{"compound": "4H-SiC", "space_group": "P63mc", "system": "B on C's site next to Be on Si's site, 4H polytype, charge -1, on the C site with 4 Si at 1.89 Å and the Si site with 4 C at 1.89 to 1.90 Å, atom: Be with 3 C at 1.80 Å, part of the defect", "method": "r2SCAN ΔSCF", "remark": "such values missed their lab check, which had only other elements", "ΔE_B(Be 1s) relative to Be_Si (q = -2) [eV]": 1.06}
{"compound": "Pca21 HfO2 with S replacing 6.25% of the anions", "system": "stress-free, Hf32O60S4 cell, single domain, axis 1 the long one and 3 along the polarization as counted from fluorite", "method": "r²SCAN", "remark": "not checked against measurements", "elastic stiffness C44 [GPa]": 60, "elastic stiffness C55 [GPa]": 89, "elastic stiffness C66 [GPa]": 125}
{"compound": "inward diffusion of F at the Si-terminated Mo3Si(110) surface", "system": "the most weakly bound atom of an adsorbed layer of 10.3 F atoms/nm² (7 per cell), with the others left on the surface, from its most stable site up to 2.15 Å deep to that 2.15 to 4.3 Å deep", "method": "RPBE on rescaled rev-vdW-DF2 geometries", "remark": "not checked against measurements", "overall energy barrier without zero-point correction [eV]": 0.00}
{"compound": "the reaction CH3NC(CH3)O* + O* → CH3C(O)NCH2* + OH* on Cu(111)", "method": "rev-vdW-DF2", "remark": "this method missed its lab check", "activation energy E_a (reference: reactants adsorbed separately) [eV]": 1.02}
{"compound": "the reaction Co(CO)3(NO)* → Co(CO)2(NO)* + CO* on Al/Co-terminated CoAl(110) precovered with 4.4 H per nm²", "system": "0.91 nm² cell", "method": "harmonic transition-state theory on rev-vdW-DF2", "remark": "this method missed its lab check on clean surfaces' barriers; may be too fast, as any rise to the separated fragments isn't counted", "base-10 logarithm of the forward reaction rate constant in s⁻¹ at 200 °C": 10.3, "base-10 logarithm of the forward reaction rate constant in s⁻¹ at 300 °C": 10.6, "base-10 logarithm of the forward reaction rate constant in s⁻¹ at 400 °C": 10.9, "base-10 logarithm of the reaction probability per incident gas molecule at 300 °C, if not blocked by the layer": 0.0}
{"compound": "amorphous InGaZnO_x (In/Ga/Zn molar ratio 2/1/2)", "system": "O atom (bonded to 1 In, 1 Ga and 2 Zn; 3.93 Å from the defect) at interstitial H (charge +1; as a hydroxyl; nearest metals Zn at 2.5 Å, Ga at 2.5 Å, Zn at 2.5 Å, In at 2.7 Å and In at 2.7 Å)", "method": "LAK on r2SCAN geometries", "remark": "such values missed their lab check; a learned potential made the glass; includes a lasting rearrangement of the glass", "¹⁷O quadrupolar coupling constant C_Q [MHz]": 2.91}
{"compound": "diffusion of O along the fcc Ir Σ5 (310)[001] symmetric tilt GB", "method": "RPBE", "remark": "the same calculation in r2SCAN missed its lab check", "excess energy of O on a substitutional site over the most favorable O configuration there [eV]": 0.35, "interstitial O energy relative to the most stable O site there [eV]": 0.00}
{"compound": "O-vacancy defect near the HfO2(100) (orthorhombic)/SiO2 (amorphous) interface", "system": "5.0 Å into the amorphous SiO2 from interface 1, total charge 0, reaction: Si-Si + a free H atom → Si• + H-Si, or a bridge of H", "method": "r²SCAN", "remark": "one path at one site in one model; an end point may not be fully relaxed; may include a change elsewhere in the stack; the start is hardly a minimum; not checked against measurements", "initial-state energy vs. neutral site plus a gas-phase H atom [eV]": -0.07}
{"compound": "an O vacancy with added 2 H near the interface of orthorhombic Hf0.5Zr0.5O2(100) on amorphous SiO2", "system": "1.9 Å into the amorphous SiO2 from interface 1", "method": "HSE06", "remark": "one site in one model; the passivant doesn't stay bonded at the defect; not checked against measurements", "binding energy (positive if bound) relative to 2 separate atoms of interstitial H 2.8 Å into the amorphous SiO2 (Fermi level at mid-gap of orthorhombic Hf0.5Zr0.5O2) [eV]": 1.09}
{"compound": "bare (100) facet of ZrN", "system": "etch step *Zr + *NH2 + HF(g) → *Zr-F + NH3(g) (HF turning NH2 into NH3; once the site has reacted with 2 HF), 1.36 nm² cell", "method": "transition-state theory on rev-vdW-DF2//r2SCAN+rVV10", "remark": "not checked against measurements; the products lie above the transition state", "log10 of the unimolecular rate constant in s⁻¹ at 25 °C, adsorbed state to transition state": 7.8, "log10 of the unimolecular rate constant in s⁻¹ at 250 °C, adsorbed state to transition state": 10.3, "log10 of the unimolecular rate constant in s⁻¹ at 600 °C, adsorbed state to transition state": 11.7}
{"compound": "Ag", "space_group": "Fm-3m", "system": "in shear on (111) along [1-10], other stresses relaxed", "method": "r²SCAN", "remark": "not checked against measurements; so low a stress is rough, and there may be a later peak", "engineering shear strain γ at the ideal shear strength [%]": 12.2}
{"compound": "product complex of the gas-phase abstraction Co(tmeda)Cl2 + NH2 → Co(CH3N(CH2)CH2CH2N(CH3)CH3)Cl2 + NH3", "system": "triplet; tmeda: tetramethylethylenediamine", "method": "PW6B95-D3(BJ)//ωB97X-D3(BJ)", "remark": "not checked against measurements; spin-contaminated", "enthalpy change from the free reactants at 298 K [kJ/mol]": -139.1}
{"compound": "O interstitial near the amorphous ZrO2/amorphous Al2O3 interface", "system": "5.1 Å into the amorphous Al2O3 from interface 2, bonded to 2 O at charge +2, bonded to 3 Al at charge -2", "method": "r²SCAN", "remark": "one site in one model; shallow levels aren't counted; the defect moves or rebonds away from this site; its depth differs with its charge", "stable charge state at the VBM of amorphous ZrO2 [e]": 2, "equilibrium charge state at E_F = E_C in a-ZrO2 [e]": -2}
{"compound": "product complex of the gas-phase ligand exchange AlHCl2 + AlH3 → AlH2Cl + AlH2Cl", "system": "singlet", "method": "ωB97M-V//ωB97X-D3(BJ)", "remark": "not checked against measurements", "enthalpy change from the free reactants at 298 K [kJ/mol]": -119.6}
{"compound": "(-111) surface of monoclinic HfO2, hydroxylated with 2.3 terminal and 2.3 bridging OH per nm²", "system": "reaction O-H* + SiH2Me2 → O-SiHMe2* + H2 (first ligand exchange), 1.31 nm² cell", "method": "r2SCAN+rVV10", "remark": "not checked against measurements", "energy of adsorption of the unreacted species (exothermic taken as negative) [eV]": -0.74, "ΔE_rxn (separated reactants → separated products, best site found) [eV]": -1.47}
{"compound": "formation of the La(NCO)2⁺/NCO⁻ ion pair in electron collisions with free La(NCO)3 molecules", "method": "r2SCAN-D4//ωB97X-D3(BJ)", "remark": "not checked against measurements", "thermodynamic threshold (T = 0 K) [eV]": 7.41}
{"compound": "interstitial Co in amorphous AlN", "system": "charge 0, mean over cells", "method": "r²SCAN", "remark": "a learned potential made the glass", "Q_Bader(Co) at the initial minimum of the migration path [e]": -0.30, "total magnetic moment in the initial state of migration [μB]": 1, "Co nearest-neighbor distance before migration [Å]": 1.90, "lattice strain energy of the amorphous network before the migration jump [eV]": 2.32}
{"compound": "amorphous InGaZnO_x (In/Ga/Zn molar ratio 1/3/2)", "system": "O atom (bonded to 1 Ga and 3 Zn at 1.87 to 2.19 Å), defect-free, quenched sample 8", "method": "HSE06 on r2SCAN geometries", "remark": "such values missed their lab check; a learned potential made the glass", "¹⁷O quadrupolar coupling constant C_Q [MHz]": -3.17}
{"compound": "β-Ga2O3", "space_group": "C2/m", "system": "Al on Ga's site next to Mg on Ga's site, charge 0, spin 1/2, on the Ga site with 6 O at a mean 2.00 Å and the Ga site with 6 O at a mean 2.00 Å, about C1 symmetry, nucleus: Mg with 6 O at 1.97 to 2.17 Å, part of the defect, 2.17 Å from the atom with the most spin", "method": "DD-PBE0 on HSE06 geometries", "²⁵Mg quadrupolar coupling constant C_Q [MHz]": 8.12, "spin-up minus spin-down electron count in the atom's Voronoi cell [electrons]": -0.004}
{"compound": "CH3 adsorbed on Si-terminated CoSi2(111) precovered with 1.3 iPr-amd per nm²", "system": "1.49 nm² cell, iPr-amd: N,N'-diisopropylacetamidinate", "method": "optB88-vdW//rev-vdW-DF2", "remark": "the same calculation in rev-vdW-DF2 missed its lab check on clean surfaces", "chemisorption or physisorption energy (negative if bound) [eV]": -2.26}
{"compound": "wurtzite GaN", "space_group": "P63mc", "system": "In on Ga's site next to interstitial H, net spin 1 μB at charge 0 and 0 μB at charge -1, in a metastable form at charge 0", "method": "HSE06", "remark": "one charge is never the lowest (negative U); the pair isn't bound at some charges; such values missed their lab check", "relaxation energy in charge state 0, from the equilibrium geometry of charge state -1 [eV]": 0.77, "mean number of phonons emitted (Huang–Rhys factor) on relaxing in charge state 0 from the charge -1 geometry": 19, "effective phonon energy ħΩ in charge state 0, along the 0/-1 configuration coordinate [meV]": 36, "relaxation energy in charge state -1, from the equilibrium geometry of charge state 0 [eV]": 0.97, "mean number of phonons emitted (Huang–Rhys factor) on relaxing in charge state -1 from the charge 0 geometry": 21, "effective phonon energy ħΩ in charge state -1, along the 0/-1 configuration coordinate [meV]": 43}
{"compound": "the gas-phase dissociation S(OH)(OtBu)⁺ → S(OtBu) + OH⁺", "method": "ωB97M-V//ωB97X-D3(BJ)", "remark": "not checked against measurements", "E_diss at 0 K [eV]": 8.15}
{"compound": "Ge(111) surface covered with adsorbed hydrogen", "system": "neutral Se atom on Ge's site, 1.25 nm² cell", "method": "RPBE//r2SCAN+rVV10", "remark": "r2SCAN+rVV10 missed its lab check", "segregation energy from layer 8 to the surface layer, negative if favorable [eV]": -0.53, "segregation energy E(L4) − E(L8) [eV]": 0.01, "8th-to-top-layer segregation energy including loss of the site's H as ½ H2(g), negative if favoured [eV]": -1.32}
{"compound": "hydroxylated α-cristobalite SiO2(101) (single silanols, 4.9 OH/nm²)", "system": "band of the O-H stretch of weakly hydrogen-bonded OH bonded to Si (mixed with the O-H stretch of hydrogen-bonded OH bonded to Hf; one mode per cell) at the reacting site after the step O-HfBr3* + H2O → O-HfBr2(OH)* + HBr (earlier: HfBr4 binds at O-H and loses Br as HBr), 1.6 nm² cell", "method": "r2SCAN+rVV10", "remark": "not checked against measurements; the product may have lower forms", "out-of-plane IR intensity per cell [km/mol]": 80}
{"compound": "Ta2C", "space_group": "P-3m1", "system": "Bi diffusion by exchange with a vacancy, on Ta's site, paired with a vacancy of Ta", "method": "PBEsol on r2SCAN geometries", "remark": "not checked against measurements", "solute–vacancy binding energy (positive = attractive) [eV]": 2.53}
{"compound": "glassy InGaZnO4", "system": "Zn atom (neighbours O at 1.89, 1.91 and 2.05 Å; H at 1.82 Å; nearest metal Zn at 3.17 Å; 1.82 Å from the defect) at an O vacancy with one H 2.7 Å away (charge 0; as H on metal; the missing O was bonded to 1 In, 1 Ga and 1 Zn; the metals nearest to the vacant site are In at 2.0 Å, Zn at 2.1 Å, Zn at 2.3 Å, Zn at 3.1 Å and In at 3.2 Å)", "method": "r²SCAN", "remark": "a learned potential made the glass; the structure isn't a minimum in HSE06; it may ionize in a larger cell; this form is never the stable one in HSE06", "s-channel spin population in the atom's projector augmented-wave sphere [electrons]": 0.002, "l = 1 projected spin population in the atom's PAW augmentation sphere [electrons]": 0.009, "n_d↑ − n_d↓ in the atom's PAW sphere [electrons]": 0.004}
{"compound": "α-Ga2O3 (R-3c) with Ta on 1.56% of the Ga sites (6.5×10²⁰ cm⁻³)", "system": "periodic array of neutral dopants, at the undoped r2SCAN lattice, site symmetry 1, no spin-orbit coupling", "method": "r²SCAN", "remark": "not checked against measurements; another form is close in energy, and other methods may prefer it", "mean energy of the second-lowest majority-spin Ta d level in the conduction band above the valence band edge [eV]": 4.90, "bottom of the second-lowest Ta d level in the conduction band in the majority-spin channel, referenced to the valence band maximum [eV]": 4.82, "maximum energy of the second-lowest majority-spin Ta d level within the conduction band above the VBM [eV]": 5.01, "occupation of the second-lowest Ta-d state within the conduction band (majority-spin channel) [%]": 0.0, "percentage of the second-lowest majority-spin Ta d level in the conduction band residing on the Ta atom [%]": 71}
{"compound": "the aqueous oxidation of the Si-As bond of SiF3-AsH2 (a cluster model of arsenic-doped silicon) by peracetic acid", "system": "3 further explicit waters, etchant at 1 mol/L, multistep oxidation", "method": "PBE0-D3(BJ)/SMD//B3LYP-D4", "remark": "this method missed its lab check; the change with temperature is unreliable", "common logarithm of the transition-state theory (TST) rate per bond per second in 1 molar etchant at 80 °C": 3.8}
{"compound": "interstitial O near the interface of Al2O3 on Al0.25Ga0.75N(0001)", "system": "5.4 Å into the Al0.25Ga0.75N from interface 2, the N face, (000-1), of Al0.25Ga0.75N against Al2O3, bonded to 2 Al + 2 Ga at charge +2, bonded to 2 Al + 1 N at charge 0, Fermi level at the VBM of Al0.25Ga0.75N, against O2 molecules", "method": "HISS", "remark": "one site in one model; not checked against measurements", "formation energy (q = 0) [eV]": 0.82}
{"compound": "the aqueous cleavage of the Ge-Ge bond of GeH(GeH3)2-GeH3 (a cluster model of germanium) by HF2⁻ with NH4⁺", "system": "3 further explicit waters, etchant at 1 mol/L, its parts already together, direct path with no adduct", "method": "r2SCAN-D4/SMD//B3LYP-D4", "remark": "this method missed its lab check; the vibrations don't confirm a saddle", "TS2 free energy referenced to the free reactants (H-transfer step, T = 25 °C) [kJ/mol]": 156.2}
{"compound": "N replacing O near the interface of an amorphous Al2O3 layer on amorphous InGa3Zn2O8", "system": "1.8 Å into the amorphous Al2O3 from interface 1, at a site bonded to 2 Al + 1 Ga", "method": "HISS", "remark": "one site in one model; includes a wider rearrangement of the stack; the same calculation in HSE06 missed its lab check", "thermodynamic transition level ε(+2/+1) relative to the valence band maximum of amorphous InGa3Zn2O8 [eV]": 2.51}
{"compound": "gaseous RuH(iPr-amd)(CO)2", "system": "name: dicarbonyl(N,N'-diisopropylacetamidinato)hydridoruthenium", "method": "binary-encounter-Bethe (BEB) theory on Hartree-Fock orbitals with an ωB97M-V threshold", "remark": "not checked against measurements", "maximum total ionisation cross section by electron impact [Å²]": 34.2, "peak position of the electron-impact ionization cross section [eV]": 81}